First-principles data

According to DD-RSH-CAM, Sr on Sn's site in rutile SnO2 (space group P42/mnm) has an off-center distance of the Sr dopant, charge state +1 of 0.55 Å, a Sr–O nearest-neighbour bond length for charge 0 of 2.28 Å and an off-center distance of the Sr dopant, charge state 0 of 0.02 Å.